Simulation summary

When TiNb2Co4Ag [C2/m, No. 12] is calculated with r2SCAN meta-GGA (remark: doubtful), the ΔH_mix relative to Ti3Co4Ag (R-3m) and Nb3Co4Ag (R-3m) is -36.36 meV atom⁻¹.